Calculations on orthorhombic Co1 Fe1 Ni3 [Cmcm, No. 63] with r2SCAN yield a max. atomic moment of 3.07 Bohr magnetons, a μ_0M_s of 1.49 T, a magnitude of the spin polarization at the Fermi level of 56 % and a magnetic energy difference ΔE = E_other − E_FM (lowest-energy other order) of 38 meV per magnetic atom. Calculations on LaN2 [C2/c] with r2SCAN yield a theoretical band gap E_g of 0.00 eV. With HSE06, we obtain for triclinic B3 Cs3 Se10 [P1̄, No. 2] a theoretical band gap E_g of 2.74 eV. With r2SCAN, we obtain for the (100) surface of Pb3Sn [P-4m2] a work function Φ of 4.05 eV. With Meep, on r2SCAN+U with the gap of HSE06, we obtain for monoclinic F5 Fe1 Na2 [C2/c, No. 15] (gap: HSE06, wavelength: 203, period: 105, width: 32, height: 158) a wire-grid polarizer extinction ratio at 203 nm of 3.8 dB and an optical transmission through the wire-grid polarizer (WGP) at 203 nm of 73 %. With r2SCAN+U, with HSE06's ε∞, we obtain for rhombohedral Ca1 O2 V1 [R3̄m, No. 166] a maximum zone-center phonon frequency with LO-TO splitting of 605 1/cm and a refractive index for light polarised along the slowest principal axis of 2.14. Calculations on orthorhombic Ca4 O10 Zr3(100) surface [Pbca, No. 61] with r2SCAN yield a surface energy γ of 1.22 J/m². With r2SCAN, we obtain for monoclinic Se2 Te2 Y3 [C2/m, No. 12] a volume per atom of 29.8 Å³/atom. Calculations on Y4PtAl [F-43m] with r2SCAN yield a volume per atom of 26.3 Å³/atom. Calculations on CsHoZnTe3 [Cmcm] (temperature: 300, mass of: Cs, mass: 39.0) with Boltzmann equation in r2SCAN, with Cs's mass set to 39 yield a relative coherence contribution to the lattice thermal conductivity at 300 K (BTE, r2SCAN, one element's mass changed) of 6.60 %, a four-phonon scattering fraction for heat-carrying modes at 300 K from the Boltzmann transport equation with r2SCAN and an altered atomic mass for one element of 10.9 %, a Λ_50 at 300 K (phonon BTE, r2SCAN, mass of one element changed) of 16.9 nm, a κ_L along a at 300 K (BTE, r2SCAN, one element's mass modified) of 1.97 W/(m K), a κ_L along b at 300 K (r2SCAN, phonon BTE, modified mass for one element) of 0.36 W/(m K) and a κ_L along c at 300 K (r2SCAN BTE, mass of one atomic species changed) of 1.40 W/(m K). With r2SCAN, we obtain for orthorhombic As2 Ir1 Sr1(131) surface [Cmcm, No. 63] a surface energy γ of 0.76 J/m². Calculations on rhombohedral B2 C1 Ce1 [R3̄m, No. 166] with r2SCAN yield a net spin moment of 0.00 μB/atom. With Boltzmann equation in r2SCAN+U, we obtain for monoclinic Cu1 Ni1 O12 V4 [C2, No. 5] a coherence fraction κ_C/κ_L at 300 K (r2SCAN+U, BTE) of 26.19 % and a mean relative phonon linewidth at 300 K (r2SCAN+U) of 4.3 %. Calculations on orthorhombic Ca1 Cd2 Se3 [Imm2, No. 44] with AMSET without the carriers' screening of phonons (r2SCAN's bands fitted to HSE06's, with spin-orbit coupling) yield an AMSET electron drift mobility at T = 900 K of 34 cm²/Vs, a maximum n-type power factor at 900 K (AMSET) of 3.9 μW/(cm K²), a Seebeck coefficient calculated with AMSET at 900 K and an electron concentration of 10¹⁹ cm⁻³ of -249 uV/K, a ZT at optimal n-type doping (T = 900 K, assumed κ_L) of 0.28, an electron drift mobility along the second-best axis at T = 900 K from AMSET of 31 cm²/Vs and a Fröhlich scattering rate for electrons in the pristine material at 900 K of 214.9 per ps. Calculations on monoclinic Cd1 In1 Sr1 [C2/m, No. 12] with r2SCAN yield a net spin moment of 0.00 μB/atom. Calculations on ZnAlPS [R3m] with HSEsol yield a ΔH_f of -0.85 eV per atom. With r2SCAN, we obtain for monoclinic As2 Mo2 O12 Sr1(010) surface [P2₁/c, No. 14] a surface energy γ of 0.36 J/m². With r2SCAN, we obtain for SrBi2O6 [P-31m] a lightest principal electron mass of 0.40 mₑ, a heaviest principal electron mass of 0.55 mₑ, an energy separation to the next conduction band at the CBM of 2.27 eV, a smallest splitting between the lowest and next conduction bands near the conduction band minimum of 2.16 eV, an abs(E_c↑ − E_c↓) of 0.00 eV and a lowest hole effective mass in any crystal direction of 2.82 mₑ. Calculations on orthorhombic Hf3 N4 Sc1 [Cmmm, No. 65] with r2SCAN yield a plasma energy (minimum over polarisation directions) of 7.30 eV, an E_p,mid/E_p,max of the three principal plasma energies of 0.94, a solar absorptance α_s (flat surface) of 13 %, a daylight transmittance at a film thickness of 200 nm of 0.00 %, a quasi-static Q_LSPR (−ε_1/ε_2) at 555 nm of 8.96 and a spectral reflectance at 555 nm of 93 %. With r2SCAN, we obtain for orthorhombic Mn3 S4 Se2 [Pbca, No. 61] a net spin moment of 0.00 μB/atom. With r2SCAN, we obtain for β2-Na₂ThF₆ (gap: HSE06, wavelength: 150, thickness: 500) a theoretical Kane parameter E_p for the transition across the lowest direct bandgap of 0.00 eV. Calculations on rhombohedral Pd3 Se2 [R32, No. 155] with anisotropic Eliashberg theory in r2SCAN yield a r2SCAN superconducting critical temperature from the anisotropic Eliashberg equations with any spin–orbit coupling (SOC) correction applied of 0.0 K. With r2SCAN, we obtain for rhombohedral La2 Te1 [R3̄m, No. 166] an E_p,mid/E_p,max of the three principal plasma energies of 1, a solar absorptance α_s (flat surface) of 54 %, a daylight transmittance at a film thickness of 10 nm of 54 %, a quasi-static Q_LSPR (−ε_1/ε_2) at 633 nm of 0.29, a spectral reflectance at 633 nm of 45 % and a polarised reflectance contrast ΔR at 633 nm of 2 points. Calculations on monoclinic F4 Mn1 Tl1 [C2/c, No. 15] with r2SCAN+U (remark: the magnetic order is undecided) yield a net spin moment of 0.67 μB/atom. With G0W0@r2SCAN (with r2SCAN's spin-orbit coupling added), we obtain for tetragonal Cd2 Ge1 P4 Sn1 [I4̄, No. 82] a theoretical minimum direct band gap (G0W0+SOC) of 1.36 eV and a theoretical minimum direct gap minus fundamental gap from G0W0 with spin-orbit coupling of 0.00 eV. With r2SCAN, we obtain for orthorhombic K3 O3 Sm1 [Imma, No. 74] (remark: 4f moments left out) a net spin moment of 0.00 μB/atom. With anisotropic Eliashberg theory in r2SCAN, we obtain for orthorhombic Al1 Ca1 Rh1 [Pbcm, No. 57] a r2SCAN superconducting critical temperature from the anisotropic Eliashberg equations with any spin–orbit coupling (SOC) correction applied of 2.7 K. With r2SCAN, we obtain for tetragonal B2 Ir5 Sc2 Ti1(201) surface [P4/mbm, No. 127] a work function Φ of 3.95 eV. Calculations on Ta2Nb3Mo2 [R-3m] with Eliashberg theory (on r2SCAN's linear response, with PBEsol's spin-orbit correction) yield a ξ_0 (clean limit, r2SCAN + any SOC correction) of 103 nm, a λ_ep⟨(ħω)²⟩ in r²SCAN, including any correction for spin–orbit coupling of 251 meV² and a logarithmic average phonon frequency ω_log in r2SCAN, including any spin-orbit correction of 16.3 meV. With r2SCAN, we obtain for Tm2FeCo2 [Immm] a shear modulus of elasticity of 33 GPa and an E of 89 GPa. Calculations on orthorhombic Ge2 Mg1 O5 [Cmcm, No. 63] with r2SCAN yield a shear modulus of elasticity of 82 GPa and an E of 214 GPa. Calculations on rhombohedral Al1 Ga1 Sb2 [R3m, No. 160] with HSE06 yield a κ_L along a at 300 K (HSE06, BTE) of 44.15 W/(m K), a κ_L along b at 300 K (BTE, HSE06) of 44.15 W/(m K), a κ_L along c at 300 K (HSE06, phonon BTE) of 41.38 W/(m K), a phonon mean-free-path at a normalised accumulated thermal conductivity of 0.5 at 300 K (Peierls–Boltzmann equation, HSE06) of 989.2 nm, a HSE06-BTE average κ_lat at 300 K with no isotope scattering of 44.20 W/(m K) and a 4ph share of the total scattering rate of heat-carrying phonons at 300 K (HSE06 phonon BTE) of 17.1 %.